Simulation summary

Compound; Space group; System; Method; Computed band gap [eV]; measured
PbSeO3; P21/m; sheet, 1 layer; r2SCAN; 4.18; bulk PbSeO3 (P21/m): band gap 3.17 eV